Q: What does GLLB-SC give for YAl3O6 (R3) (+2.4% uniaxial strain along [0001]) (remark: doubtful)?
A: The hole mass (harmonic mean over directions) is 2.294 m_e.

Q: What does MS2 give for HfGeSi₂O₈ (I4̄m2, tetragonal) (biaxially strained by +2% in the (110) plane)?
A: The hole mass (harmonic mean over directions) is 1.884 m_e.

Task: estimate the optB88-vdW result for the sodium lanthanum titanium oxide NaLaTi₂O₆ (I4̄2m, tetragonal) (at 4 GPa) (remark: doubtful).
Answer: hole mass (harmonic mean over directions) 2.034 m_e

Q: What does PBEsol give for the indium scandium nitride InSc₅N₆ (Cm, monoclinic)?
A: The hole mass (harmonic mean over directions) is 0.432 m_e.

Q: What does LAK give for Sr2LaRuO6 (R-3) (+3% biaxial strain in the (11-20) plane) (remark: doubtful)?
A: The hole mass (harmonic mean over directions) is 3.101 m_e.

Q: What does rev-vdW-DF2 give for the lanthanum titanium oxide La₂Ti₂O₇ (Cmc2₁, orthorhombic) (biaxially strained by -1.5% in the (001) plane)?
A: The hole mass (harmonic mean over directions) is 2.576 m_e, the energy relative to the unstrained cell is 4.510 meV/atom and the mean in-plane stress, positive in tension is -3.953 GPa.

Q: What does LDA give for CuAlCl₂Br₂ (Cm, monoclinic) (under uniaxial strain of -2% in the [010] direction) (remark: doubtful)?
A: The hole mass (harmonic mean over directions) is 2.071 m_e.

Task: estimate the PBE+D3 result for In₂SbBr (Cm, monoclinic).
Answer: hole mass (harmonic mean over directions) 0.508 m_e